HISS gives GaLaSe2 [#31] (remark: without LO-TO splitting) a highest Γ-point phonon frequency of 247 cm^-1. PBEsol gives CHf3N3Nb [#107] an incompressibility of 280 GPa. r²SCAN+D3(BJ) gives S2Se4Zr3 [#146] (-1% axial strain in the [0001] direction) an average transverse strain of 0.058 %. PBEsol predicts that dolomite C2CaMgO6 (+0.5% axial strain in the [0001] direction) has a strain-induced change in total energy of 0.021 meV atom⁻¹ and a tension-positive uniaxial stress of 0.417 GPa. HSE06 gives AuSe2Y [#166] a theoretical direct band gap of 3.217 eV. PET-OMat-S+D3(BJ) (machine-learned potential) gives MgO4SiZn [#74] an arithmetic mean of the Voigt and Reuss shear moduli of 95.75 GPa, a modulus of elasticity (Hill average) of 242.0 GPa, a Poisson's ratio (Voigt–Reuss–Hill average) of 0.264, a longitudinal acoustic velocity (polycrystalline average) of 8.212 km/s, a speed of sound (shear waves, polycrystal) of 4.650 km/s and a Debye characteristic temperature from elastic data of 720.9 K. PET-OMat-S (machine-learned potential) gives Co3Nb2Rh3 [#69] a formation energy from the elements of -0.3 eV per atom. PET-OMat-S (machine-learned potential) predicts that AlGaLiNaS4 [#82] has a formation energy from the elements of -1.1 eV per atom. HSE06 predicts that Cd2MgSSeTe [#8] has a lattice constant a of 14.37 Å, a unit-cell edge length b of 4.349 Å, a length of lattice vector c of 6.137 Å, a D_calc of 4.669 g/cm^3, an average nearest-neighbor distance ⟨dNN⟩ of 2.565 Å and a conventional unit cell angle β of 115.2 deg. PBEsol predicts that Sc2Zn2Zr [#139] (remark: doubtful) has a resistivity ρ at 300 K of 47 μΩ·cm. HSE12s gives AuBa2Pt [#38] a mean density of states in a window of roughly ±0.2 eV centred on EF of 0.508 states/eV per atom and an average band velocity magnitude at EF of 5.320 10⁵ m/s. PBEsol gives P2Pd2Ta [#164] (remark: without LO-TO splitting) a highest Γ-point phonon frequency of 350 cm^-1. PBEsol predicts that Ag2GeSe2Te [#36] has an arithmetic mean of the Voigt and Reuss shear moduli of 14.57 GPa, a modulus of elasticity (Hill average) of 40.00 GPa, a Poisson's ratio (Voigt–Reuss–Hill average) of 0.372, a longitudinal acoustic velocity (polycrystalline average) of 3.470 km/s, a speed of sound (shear waves, polycrystal) of 1.565 km/s and a Debye characteristic temperature from elastic data of 175.8 K. GFN1-xTB (tight binding) gives cubic S2Ti (biaxial ε∥ = -2.25%, (110) plane) (remark: doubtful: the gap is so narrow that the bands may be crossed or inverted) a theoretical direct band gap of 0.126 eV. HSE12 predicts that Ti2GeO [R3m] (remark: without LO-TO splitting) has a highest Γ-point phonon frequency of 500 cm^-1. r²SCAN gives Ag2GaInSe4 [#82] a D_calc of 5.619 g/cm^3, an average nearest-neighbor distance ⟨dNN⟩ of 2.504 Å, a lattice constant a of 6.078 Å, a length of lattice vector c of 11.46 Å and a Se-site bond length averaged over the 4 nearest neighbours of 2.586 Å. PBEsol0 gives IrKS2 [#164] (remark: without LO-TO splitting) a highest Γ-point phonon frequency of 359 cm^-1. HSEsol predicts that Cd2Hg2Se5Zn [#160] has a theoretical direct band gap of 0.553 eV and a directionally averaged hole effective mass (harmonic mean) of 0.154 m_e. r²SCAN+D3(BJ) predicts that 3R-CuO2Y (-1% axial strain in the [11-20] direction) has a theoretical direct band gap of 2.948 eV. HSE06 gives FrRb3SeTe [#24] a theoretical band gap of 2.3 eV. HSE06 gives BaAgSn3 [I4mm] an atomic volume of 29 A^3/atom. r²SCAN+D4 predicts that Cl5FSrZn2 [#8] has an atomic volume of 27 A^3/atom. r²SCAN predicts that CrMo2Ta3 [#123] (using the Ta3WMo2 cell parameters) has a frequency of the lowest Γ-point optical mode (negative values denote imaginary frequencies) of 57.33 cm^-1. optPBE-vdW gives PtS3Se5Sn2W [#6] a theoretical band gap of 0.0 eV.